Simulation summary

1. Ag4MgMo2Te8O24 (space group P1): r2SCAN+U average Bader volume per Ag atom 18.3 Å³, average Bader volume per Mg atom 5.3 Å³, average Bader volume per Mo atom 9.8 Å³, average Bader volume per Te atom 17.4 Å³, average Bader volume per O atom 13.8 Å³
2. BaCaRh2Ge2 (space group P4mm): r2SCAN+rVV10 plasma energy 2.97 eV, rms electron group velocity at EF 4.03 ×10⁵ m/s, bulk resistivity × electron mean free path 24.2 ×10⁻¹⁶ Ω m², smallest principal plasma frequency 2.78 eV, maximum plasma energy ħω_p 3.31 eV, ρλ product along the best axis 19.3 ×10⁻¹⁶ Ω m²
3. Mg2CrO4 (space group C2/c): r2SCAN+U shifted to the HSE06 gap calculated absorption threshold measured from the band-gap energy 0.16 eV, direct-transition absorption onset at α = 10 × 10⁴ cm⁻¹ 2.78 eV, α at 589 nm (direct transitions only) 0.00 per μm, maximum theoretical PV efficiency for a 0.5-micrometer-thick absorber (direct absorption only) 10.8 %
4. Ti₂PdAl₈ (space group P4/mmm): r²SCAN electronic DOS at the Fermi energy 0.52 per eV per atom
5. CaMn₅I₁₂ (space group C2/m): r2SCAN+U+rVV10 zz component of the Ca electric-field-gradient tensor in its principal axis system 0.135 ×10²¹ V/m², EFG asymmetry (Ca) 0.01, Ca quadrupolar coupling constant CQ (absolute value) 0.133 MHz, highest nuclear quadrupole resonance frequency of calcium 0.029 MHz
6. Sr₂MgBiSb (space group Cmc2₁): r2SCAN+rVV10 shortest Mg–Bi distance 2.89 Å, shortest Mg–Sb distance 2.95 Å, shortest Sr–Bi distance 3.31 Å
7. Cs3UBr2Cl6 (space group C2/m): r2SCAN+U shifted to the HSE06 gap calculated absorption threshold measured from the band-gap energy 0.01 eV, direct-transition absorption onset at α = 10 × 10⁴ cm⁻¹ 2.06 eV, α at 589 nm (direct transitions only) 9.0 per μm, maximum theoretical PV efficiency for a 0.5-micrometer-thick absorber (direct absorption only) 18.0 %
8. PuTc₂Ge₂C (space group P4/mmm): r²SCAN electronic DOS at the Fermi energy 1.06 per eV per atom